SevenNet-0 (machine-learned potential) gives Ca2NBr (R-3m) (under biaxial strain of +2.25% in the (0001) plane) a strain energy E_s of 7.880 meV per atom and a direction-averaged in-plane stress σ_ip (positive for tension) of 2.550 GPa.
DFT (PBE) gives Au3Ag3Sn2 (Amm2) (under biaxial strain of -3.6% in the (001) plane) (remark: doubtful) a strain energy E_s of 12.40 meV per atom.
Stillinger-Weber (force field) gives Cd3SSe2 (R3) (under biaxial strain of +2% in the (0001) plane) a strain energy E_s of 7.897 meV per atom and a direction-averaged in-plane stress σ_ip (positive for tension) of 2.296 GPa.
PBE+D3(BJ) gives WSnS4 (Pmma) (-0.5% uniaxial strain parallel to [010]) a strain energy E_s of 0.188 meV per atom and a σ (uniaxial, tension positive) of -0.715 GPa.
PBE+D3(BJ) predicts that HfPtS4 (P2/m) (-0.8% biaxial strain in the (001) plane) has a strain energy E_s of 0.892 meV per atom and a direction-averaged in-plane stress σ_ip (positive for tension) of -0.913 GPa.
MACE-MPA-0 (machine-learned potential) predicts that rhombohedral LaGaO3 (R-3c) (+1.5% biaxial strain in the (0001) plane) has a strain energy E_s of 5.888 meV per atom and a direction-averaged in-plane stress σ_ip (positive for tension) of 5.097 GPa.
DFT (PBEsol) predicts that In2GaAlO6 (Cm) (-2% biaxial strain in the (001) plane) has a strain energy E_s of 7.117 meV per atom and a direction-averaged in-plane stress σ_ip (positive for tension) of -4.689 GPa.
PET-MAD-S 1.6 (machine-learned potential) predicts that Ti3W4 (Fmmm) (+0.8% uniaxial strain parallel to [001]) has a strain energy E_s of 0.646 meV per atom and a σ (uniaxial, tension positive) of 1.573 GPa.
DFT (PBEsol) gives Au3Cu3Sn2 (Amm2) (+4.5% axial strain along [100] at fixed cross-section) (remark: doubtful) a strain energy E_s of 15.46 meV per atom.
MACE-MPA-0 (machine-learned potential) gives crednerite CuMnO2 ([001]–[010] shear strain: +1.8%) (remark: not the ground state) a strain energy E_s of 0.274 meV per atom and a shear stress σ_s of 0.392 GPa.
GFN1-xTB (tight binding) gives Ga3AlO6 (Cm) (+2% axial strain along [010] at fixed cross-section) a strain energy E_s of 3.044 meV per atom and a σ (uniaxial, tension positive) of 4.337 GPa.
PET-OMat-S (machine-learned potential) predicts that CaPt5 (P6/mmm) (under biaxial strain of +1% in the (11-20) plane) has a strain energy E_s of 3.080 meV per atom and a direction-averaged in-plane stress σ_ip (positive for tension) of 2.671 GPa.